First-principles data

Task: estimate the ωB97X-D3(BJ) result for gaseous FeCl(CO)2⁻ (triplet, anion of: dicarbonylchloroiron).
Answer: zero-point vibrational energy 0.435 eV, lowest harmonic vibrational wavenumber 70 cm^-1 and ω_max (harmonic) 2007 cm^-1